* Al5P2As2Sb (space group R3m), on the lattice of Ga5P2As2Sb: HSEsol calculated band gap 0.8 eV
* orthorhombic ordered Li4Sn0.5Ge0.5O4 (space group Amm2, No. 38): mBJ electron effective mass m* 0.78 m₀